AgPdZr in I4mm, #107 by PET-OMAD-S (machine-learned potential) (remark: without LO-TO splitting) -> top zone-centre optical mode 197 cm-1
zinc-blende Si$_{0.5}$Ge$_{0.5}$, +0.5% uniaxial strain parallel to [110] by rSCAN -> ΔE vs. the undeformed cell 0.263 meV/atom, σ (uniaxial, tension positive) 0.785 GPa